Q: What does PBEsol give for Ag$_{2}$Cd$_{2}$I$_{3}$Cl$_{3}$ (Cm)?
A: The volumetric mass density is 5.285 g/cc, the average distance from each atom to its closest neighbor is 2.659 Å, the lattice parameter along the a axis is 17.55 Å, the length of lattice vector b is 4.187 Å, the c lattice constant is 8.042 Å and the lattice angle β of the conventional cell is 99.51 °.

Q: What does PBEsol give for Sr$_{2}$Pd$_{2}$FeRuGe$_{4}$ (C222)?
A: The volumetric mass density is 7.497 g/cc, the average distance from each atom to its closest neighbor is 2.581 Å, the lattice parameter along the a axis is 5.897 Å, the length of lattice vector b is 10.65 Å, the c lattice constant is 5.895 Å and the average distance between Ru and its 4 nearest neighbours is 2.486 Å.

Q: What does r2SCAN give for Hf$_{6}$Ga$_{2}$C (P4/mmm)?
A: The volumetric mass density is 12.14 g/cc, the average distance from each atom to its closest neighbor is 2.586 Å, the lattice parameter along the a axis is 4.418 Å, the c lattice constant is 8.566 Å and the average first-shell bond length around the Hf site is 2.897 Å.

Task: estimate the r2SCAN result for Ti$_{2}$W$_{5}$ (R$\bar{3}$m).
Answer: volumetric mass density 15.17 g/cc, average distance from each atom to its closest neighbor 2.683 Å, lattice parameter along the a axis 4.479 Å, c lattice constant 19.18 Å and ⟨d⟩ from the Ti site to its 8 NNs 2.763 Å

Q: What does PBEsol give for Ba$_{5}$Se$_{4}$Te (Immm)?
A: The volumetric mass density is 5.150 g/cc, the average distance from each atom to its closest neighbor is 3.276 Å, the lattice parameter along the a axis is 4.678 Å, the length of lattice vector b is 6.645 Å, the c lattice constant is 23.45 Å and the ⟨d⟩ from the Ba site to its 6 NNs is 3.316 Å.

Task: estimate the PBEsol result for the neodymium copper germanide NdCu₂Ge₂ (I4/mmm).
Answer: volumetric mass density 8.158 g/cc, average distance from each atom to its closest neighbor 2.565 Å, lattice parameter along the a axis 4.090 Å, c lattice constant 10.14 Å and ⟨d⟩ from the Nd site to its 16 NNs 3.202 Å
In the lab, it shows a = 4.129, c = 10.216 Å (CeAl2Ga2 type).

Task: estimate the r2SCAN result for YNaOS (R$\bar{3}$m).
Answer: volumetric mass density 3.686 g/cc, average distance from each atom to its closest neighbor 2.390 Å, lattice parameter along the a axis 3.977 Å, c lattice constant 31.56 Å and ⟨d⟩ from the Na site to its 7 NNs 2.796 Å

Q: What does r2SCAN give for PtZn$_{3}$ (P$\bar{6}$m2)?
A: The volumetric mass density is 11.21 g/cc, the average distance from each atom to its closest neighbor is 2.649 Å, the lattice parameter along the a axis is 2.824 Å, the c lattice constant is 8.386 Å and the ⟨d⟩ from the Zn site to its 12 NNs is 2.743 Å.

Q: What does r2SCAN give for Ba$_{5}$SeS$_{3}$Te (Cm)?
A: The volumetric mass density is 4.559 g/cc, the average distance from each atom to its closest neighbor is 3.201 Å, the lattice parameter along the a axis is 14.72 Å, the length of lattice vector b is 6.634 Å, the c lattice constant is 10.42 Å and the lattice angle β of the conventional cell is 134.9 °.

Task: estimate the r2SCAN result for PbMg$_{4}$SeTe$_{4}$ (I4/mmm).
Answer: volumetric mass density 5.494 g/cc, average distance from each atom to its closest neighbor 2.930 Å, lattice parameter along the a axis 4.246 Å, c lattice constant 29.96 Å and ⟨d⟩ from the Mg site to its 6 NNs 2.993 Å

Task: estimate the r2SCAN result for Ti$_{5}$Nb (P6/mmm).
Answer: volumetric mass density 5.326 g/cc, average distance from each atom to its closest neighbor 2.712 Å, lattice parameter along the a axis 4.614 Å, c lattice constant 5.618 Å, average distance between Ti and its 11 nearest neighbours 2.900 Å and average distance between Nb and its 11 nearest neighbours 2.968 Å

Q: What does r2SCAN give for Ga$_{2}$Al$_{2}$NSb$_{3}$ (R3m)?
A: The volumetric mass density is 4.824 g/cc, the average distance from each atom to its closest neighbor is 2.384 Å, the lattice parameter along the a axis is 4.122 Å, the c lattice constant is 40.18 Å and the ⟨d⟩ from the N site to its 4 NNs is 2.280 Å.

Q: What does r2SCAN give for Si$_{3}$Ge$_{3}$N$_{8}$ (R$\bar{3}$m)?
A: The volumetric mass density is 5.419 g/cc, the average distance from each atom to its closest neighbor is 1.834 Å, the lattice parameter along the a axis is 5.642 Å, the c lattice constant is 13.81 Å and the average first-shell bond length around the Si site is 1.845 Å.

Q: What does r2SCAN give for BeZn$_{2}$Te$_{3}$ (Imm2)?
A: The volumetric mass density is 5.464 g/cc, the average distance from each atom to its closest neighbor is 2.518 Å, the lattice parameter along the a axis is 4.210 Å, the length of lattice vector b is 12.62 Å, the c lattice constant is 5.976 Å and the ⟨d⟩ from the Te site to its 4 NNs is 2.583 Å.

Task: estimate the r2SCAN result for Al4PAsSb2 (Cm).
Answer: volumetric mass density 3.736 g/cc, average distance from each atom to its closest neighbor 2.476 Å, lattice parameter along the a axis 13.82 Å, length of lattice vector b 4.152 Å, c lattice constant 7.191 Å and lattice angle β of the conventional cell 99.99 °

Q: What does r2SCAN give for TiAlSi (Cmcm)?
A: The volumetric mass density is 3.833 g/cc, the average distance from each atom to its closest neighbor is 2.597 Å, the lattice parameter along the a axis is 3.729 Å, the length of lattice vector b is 13.14 Å, the c lattice constant is 3.641 Å and the ⟨d⟩ from the Al site to its 12 NNs is 2.812 Å.